At the r²SCAN level, V₂FeRh (P4/mmm, no. 123) shows a magnetisation of 0.19 T and a spin polarisation at Fermi level of 17 %.